DFT results

Within PBE, SnSi5Ge6 (space group C2) is found to have a formation energy of 0.1 eV per atom.
Ti2NbCP2 (space group P3m1, #156) was studied in PBEsol, where its formation energy equals -0.9 eV per atom.
Within PBEsol, NiFe (space group Fd-3m, #227) is found to have a formation energy of 0.0 eV per atom.
Within r2SCAN, In2GaP3 (space group Imm2, #44) (remark: doubtful: it includes the strain energy of another functional's geometry) is found to have a formation energy of -0.4 eV per atom.
copper antimony ditelluride (space group R-3m, #166) was studied in r2SCAN, where its formation energy equals 0.0 eV per atom.
ScBi2AlO6 (space group Imm2, #44) was studied in MACE-MPA-0 (machine-learned potential), where its formation energy equals -2.3 eV per atom.
Within PW91, NbVN2 (space group P3m1, #156) (remark: doubtful: it includes the strain energy of another functional's geometry) is found to have a formation energy of -0.8 eV per atom.
Within PET-MAD-S 1.6 (machine-learned potential), Cs2Au2Br5Cl (space group Fmm2, #42) is found to have a formation energy of -1.2 eV per atom.
In the lab, AlN (P63mc) shows a formation enthalpy of -75.6 kcal/mol (single crystal, 298.15 K, oxygen combustion calorimetry). Within LDA, aluminum nitride (space group P63/mmc, #194) is found to have a formation energy of -1.2 eV per atom.
Within SCAN, GaAlO3 (space group I4/mcm, #140) is found to have a formation energy of -2.3 eV per atom.
La2CrNiO6 (space group R-3, #148) was studied in PBEsol, where its formation energy equals -2.6 eV per atom.
MgCdZn2O4 (space group Cm, #8) was studied in MACE-MPA-0 (machine-learned potential), where its formation energy equals -1.7 eV per atom.
Sn2GePb (space group P3m1) was studied in PBE, where its formation energy equals 0.2 eV per atom.
As measured, GeTe (R3m) has a formation enthalpy of -7.8 kcal/mol (298 K). Within LDA, cubic germanium telluride (space group Fm-3m, #225) (remark: doubtful: it includes the strain energy of another functional's geometry) is found to have a formation energy of 0.0 eV per atom.
Within PBEsol, Zn4S3Te (space group Cm) is found to have a formation energy of -0.7 eV per atom.
Li2MoFe3O8 (space group Cmc21, #36) was studied in PBE+U, where its formation energy equals -1.9 eV per atom.
Within r2SCAN, SiPdGe (space group P4/nmm, #129) is found to have a formation energy of 0.0 eV per atom.
HfTiGe2 (space group R-3m) was studied in PBEsol (remark: doubtful: it includes the strain energy of another functional's geometry), where its formation energy equals -0.6 eV per atom.
Within PBE, Au2CdGeSe4 (space group I-42m, #121) is found to have a formation energy of -0.2 eV per atom.
Within PBE, NaLiSn4O6 (space group P-3m1, #164) is found to have a formation energy of -1.3 eV per atom.
Within r2SCAN, CaLa2TiO6 (space group P21/c, #14) (remark: doubtful: it includes the strain energy of another functional's geometry) is found to have a formation energy of -3.6 eV per atom.
ScIn2Al2N5 (space group C2/m, #12) was studied in LDA, where its formation energy equals -1.0 eV per atom.
cesium lithium molybdate (space group F-43m, #216) was studied in PBEsol, where its formation energy equals -2.2 eV per atom.
ZrTi2S6 (space group P-3m1, #164) was studied in PBE+rVV10L (remark: doubtful: it includes the strain energy of another functional's geometry), where its formation energy equals -1.4 eV per atom.
ZrTi3MoN5 (space group R3m, #160) was studied in RPBE (remark: doubtful: it includes the strain energy of another functional's geometry), where its formation energy equals -1.4 eV per atom.
Within PET-MAD-S 1.6+D3(BJ) (machine-learned potential), Sn5S7Se3 (space group P3m1) (P3m1 order with 30% unlike pairs) is found to have a formation energy of -0.5 eV per atom.
Ca3Ag3AsP2 (space group P-6, #174) was studied in PET-OMAD-S (machine-learned potential), where its formation energy equals -0.8 eV per atom.
Within PET-OMat-S (machine-learned potential), AlInN2 (space group R-3m) is found to have a formation energy of -0.4 eV per atom.
SbAl2NP2 (space group I-4m2, #119) was studied in r2SCAN (remark: doubtful: it includes the strain energy of another functional's geometry), where its formation energy equals -0.3 eV per atom.
Within MACE-MPA-0 (machine-learned potential), V3WC4 (space group Pm-3m, #221) is found to have a formation energy of -0.3 eV per atom.
AgSn8Sb (space group C222) was studied in PBEsol, where its formation energy equals 0.0 eV per atom.
ZnSc2O4 (space group Fd-3m, #227) was studied in PBEsol, where its formation energy equals -3.0 eV per atom.